DFT results

Calculations on oxygen vacancy in amorphous Ga–Zn–O (Ga:Zn = 2:1) (168-atom sample no. 1) with DD-PBE0 + transition-state theory with r2SCAN prefactors (remark: a learned potential made the glass; not checked against measurements) yield a log10 of the defect diffusion coefficient in cm²/s at 100 °C, with the Fermi level at the CBM and trapping at charge 0 of -47.8, a log10 of the defect diffusion coefficient in cm²/s at 200 °C, with the Fermi level at the CBM and trapping at charge 0 of -37.8, a log10 of the defect diffusion coefficient in cm²/s at 300 °C, with the Fermi level at the CBM and trapping at charge 0 of -31.3 and a log10 of the defect diffusion coefficient in cm²/s at 400 °C, with the Fermi level at the CBM and trapping at charge 0 of -26.7.
With r2SCAN+rVV10, we obtain for pyridine adsorbed on bare RuO2(110) (coverage 0.85 per nm², intact) (remark: this method missed its lab check; the slab's magnetism is unchecked; the slab's magnetism is probably much exaggerated) an adsorption energy (negative if bound) of -2.11 eV.
With r2SCAN, we obtain for an O atom (bonded to 2 In, 1 Ga and 1 Zn at 1.86 to 2.29 Å) in amorphous InGaZnO4 (defect-free, quenched sample 1) (remark: such values missed their lab check; a learned potential made the glass) a ¹⁷O quadrupolar coupling constant C_Q of -2.14 MHz and a quadrupolar asymmetry of 0.65.
Calculations on the gas-phase dissociative electron attachment e⁻ + Nb(NtBu)F2 → NbF2⁻ + NtBu with B2GP-PLYP-D3(BJ)//ωB97X-D3(BJ) (remark: not checked against measurements) yield a thermodynamic energy threshold E_thr at 0 K of 4.48 eV.
Calculations on a surface N atom (bonded to 2 H and Si, and to C of the adsorbate; donating 2 H bonds to N; 0.1 Å below the adsorbate-free surface's top heavy atom) beside intact adsorbed hexafluoroacetylacetone (enol) on β-Si3N4(0001) surface with 6.0 NH2 and 6.0 NH groups per nm² (coverage 0.67 per nm²) with r2SCAN ΔSCF on r2SCAN+rVV10 geometries (remark: its lab check passed, but had no case like this; at best metastable, as a reacted form is lower) yield a N 1s binding energy (referenced to the vacuum level of the adsorbate-free surface, calibrated to one measured line) of 403.87 eV, a ΔBE(N 1s) vs. the substrate peak of 3.45 eV, an initial-state component of the N 1s binding energy shift with respect to the substrate line of 3.00 eV and a core-hole screening contribution to the N 1s BE shift relative to the substrate signal of 0.45 eV.
With PBE0-D3(BJ)//ωB97X-D3(BJ), we obtain for the dissociation of an isolated RuOBr3 molecule into RuOBr2 and Br⁻ upon capture of a free electron (remark: not checked against measurements; a ground state's spin is unsure) a thermodynamic energy threshold E_thr at 0 K of -1.25 eV.
Calculations on the reaction Si-O + NH3 → Si-NH2 + H-O of one molecule with one Si-O bond in OSG network (SiCOH) of composition Si30C10O55H30 with a third as many CH3 groups as silicon atoms (at one 1.62 Å bond picked for a low transition state, with the attacked Si bonded to 4 O, and the leaving O to 2 Si at an angle of 122° to the bond) with PBE0-D3(BJ) on r2SCAN+rVV10 geometries (remark: the same calculation in r2SCAN+rVV10 missed its lab check on reaction energies; the glass is a bond-switching model) yield an energy of reaction from the separated gas molecule and glass, negative when energetically favored of 0.15 eV.
Calculations on the gas-phase dissociation RhCp(PMe3) → RhCp + PMe3 with PBE0-D3(BJ)//ωB97X-D3(BJ) (remark: not checked against measurements; a ground state's spin is unsure) yield a bond strength (BDE, 0 K) of 2.02 eV.
With r2SCAN on HSE06 geometries, we obtain for As on Si's site next to interstitial O in 4H-SiC (space group P63mc) (4H polytype, charge 0, spin 1/2, on the quasi-cubic site of Si, about C1 symmetry, nucleus: C with 4 Si at 1.86 to 1.88 Å, 1.86 Å from the atom with the most spin) (remark: this charge is never the stable one; probably depends on the cell's size) a Voronoi spin population of the atom of 0.026 electrons.
Calculations on a free-standing (11-20) film of 3 cation layers cut from α (corundum, R-3c) Al2O3 (indexed on a 4.8 × 4.8 × 13.0 Å cell, bare) with LDA on r2SCAN+rVV10 geometries (remark: not checked against measurements; it may have no barrier to the lower form; only metastable) yield a surface energy (mean of both faces) of 2.4 J/m², an energy relative to the bulk α (corundum, R-3c) phase of 876.9 meV per cation and an absolute value of the vacuum-level discontinuity across the film of 0.00 eV.
With PBE0-D3(BJ)//ωB97X-D3(BJ), we obtain for gaseous Re(OH)3 (name: trihydroxorhenium) (remark: not checked against measurements) a VIE of 7.62 eV, a VEA of 0.33 eV, an electron affinity (adiabatic) of 0.51 eV and a vertical detachment energy (VDE) of the anion of 1.46 eV.
Calculations on phenol adsorbed on SiOCH model surface of methylated a-SiO2 (2.8 Si-CH3/nm², 1.4 OH/nm²) (1.45 nm² cell) with transition-state theory on optB88-vdW//r2SCAN+rVV10 (remark: not checked against measurements; one patch of a glass that a learned potential made; the slab may have a lower form) yield an Arrhenius desorption activation energy of the intact molecule at 250 °C of 0.91 eV, a log10(k_des/s⁻¹) for molecular desorption at 150 °C of 6.6, a log10(k_des/s⁻¹) for molecular desorption at 250 °C of 8.7, a log10(k_des/s⁻¹) for molecular desorption at 350 °C of 10.1 and a log10(k_des/s⁻¹) for molecular desorption at 450 °C of 11.1.
Calculations on the reaction TaI5(g) + 2 SiCl4(g) + 13/2 H2(g) → TaSi2(s) + 8 HCl(g) + 5 HI(g) with CCSD(T) with measured sublimation enthalpies and rev-vdW-DF2's formation energy of the solid yield a ΔHr at 298 K of 7.32 eV.
With PBE0-D3(BJ)/SMD//B3LYP-D4, we obtain for the aq. reaction producing SiF2Cl(SiH3) + SiH4 from HCl + SiF2(SiH3)2 (undissociated molecules at 1 mol/L in pure water, no explicit solvent) (remark: checked against only a few measurements) a reaction Gibbs energy ΔrG at 25 °C of -100.0 kJ/mol.
With r2SCAN+rVV10, we obtain for SiH4 at the mono-H-terminated Ge(110) surface, one H per topmost Ge (coverage 0.74 per nm², intact) an adsorbate net charge from Bader analysis of -0.01 e and an adsorption-induced change in vacuum level, ΔE_vac of 0.00 eV.
Calculations on gaseous InCl(OH)⁻ (singlet, anion of: chloro(hydroxo)indium) with ωB97X-D3(BJ) yield a harmonic vibrational wavenumber (mode 1 of 6, in increasing order) of 130 cm^-1, a harmonic vibrational wavenumber (mode 2 of 6, in increasing order) of 215 cm^-1, a harmonic vibrational wavenumber (mode 3 of 6, in increasing order) of 417 cm^-1, a harmonic vibrational wavenumber (mode 4 of 6, in increasing order) of 471 cm^-1, a harmonic vibrational wavenumber (mode 5 of 6, in increasing order) of 707 cm^-1 and a harmonic vibrational wavenumber (mode 6 of 6, in increasing order) of 3863 cm^-1.
Calculations on interstitial Cu in rhombohedral Sb2Te3 (space group R-3m, #166) (in the growth that favours it most, with chemical potentials relative to the elements of 0 eV for Cu) with r2SCAN+rVV10 with HSE06 band edges + a hydrogenic model with r2SCAN's band mass (remark: an unsure finite-size correction; a lower state may be missing; not checked against measurements) yield a formation energy (charge 0, Fermi level at VBM) of 0.93 eV.
With PBEsol on HSE06 geometries, we obtain for a Si dangling bond (backed by three Si, a centre of the Pb family) (charge -1; 0.4 Å into the Si from the Si/SiO2 interface at the channel's upper face; nearest its centre are Si at 0.0 Å, Si at 2.3 Å and Si at 2.3 Å) in a stack of HfO2/SiO2/(110) Si heterostructure (remark: atoms' shifts narrowly missed their lab check; one small model of the interface) an initial-state Si 2p BE shift due to the defect for the atom with the higher of 2 distinct values 4.1 Å from its center of -0.18 eV and a defect-induced initial-state O 1s core-level shift for one atom 4.1 Å from the defect center of -0.23 eV.
Calculations on the reaction SiHBr* → SiH* + Br* on Si-terminated TiSi(210) (axes b < c < a) with optB88-vdW//rev-vdW-DF2 (remark: the same calculation in rev-vdW-DF2 missed its lab check) yield a barrier height from the adsorbed reactant to the transition state of 0.14 eV.
Calculations on an O atom (bonded to 3 In and 1 Zn; 3.45 Å from the defect) at an O vacancy holding one H (charge +1; as H on metal; the missing O was bonded to 2 In and 1 Zn; nearest metals In at 2.0 Å, Zn at 2.1 Å, In at 2.2 Å, In at 3.1 Å and Zn at 3.7 Å) in In-Zn-O in the amorphous phase (In:Zn at. ratio 1:1) with r2SCAN (remark: not checked against measurements; a learned potential made the glass; without the cell's charged background, about 0.2 eV higher per unit of positive charge; with the core hole its sign may differ) yield an O 1s binding energy shift in the initial-state approximation, relative to the O mean in the pristine film of 0.59 eV and an initial-state O 1s core-level binding energy shift relative to the same atom in the defect-free structure of 0.00 eV.
Calculations on NH3 on Ru(0001) with 11.8 preadsorbed O atoms per nm² (1.02 nm² cell) with rev-vdW-DF2 yield a q_ads (Bader) of 0.23 e, a work function shift upon adsorption of -0.82 eV and an upper end of the adsorbate's harmonic vibrational spectrum of 3409 cm^-1.
Calculations on a C atom (in C4H10Al; bonded to 2 H, C and Al) of reacted AlEt3 (split into C4H10Al (on Mo) and C2H5 (on Mo)) on Mo(110) (clean surface) (coverage 0.89 per nm²) with PBEsol ΔSCF on r2SCAN+rVV10 geometries (remark: not checked against measurements; other products may be lower) yield a core-level C 1s binding-energy shift (relative to C bonded to 2 H, C and Al in gaseous AlEt3, after adding the adsorbate-free surface's work function) of -1.06 eV.
With ωB97M-V//ωB97X-D3(BJ), we obtain for the gas-phase ion-pair formation e⁻ + AlF2I → AlF2⁺ + I⁻ + e⁻ (remark: not checked against measurements) a thermodynamic energy threshold E_thr at 0 K of 9.11 eV.
Calculations on the metal with the most spin at an O vacancy holding one H (charge 0; with one electron trapped on metals) in non-crystalline In–Ga–Zn oxide with [In]:[Ga]:[Zn] = 5:1:6 with r2SCAN (remark: not checked against measurements; a learned potential made the glass; this method's Ga and In couplings were 30 to 70% too small in two measured radicals; the isotropic part lacks core polarization; such forms are almost never the stable ones; some sites may ionize in a larger cell; some sites aren't minima in HSE06) yield an isotropic ¹¹⁵In hyperfine coupling (mean over 4 sites where that is In) of 2973 MHz, a minimum ¹¹⁵In a_iso across the 4 sites where that metal is indium of 1744 MHz, a ¹¹⁵In isotropic hyperfine parameter a_iso (upper end of the range over 4 sites where that metal is In) of 4655 MHz and a scatter (1σ) of the isotropic ¹¹⁵In hyperfine coupling (over 4 sites where that is In) of 1218 MHz.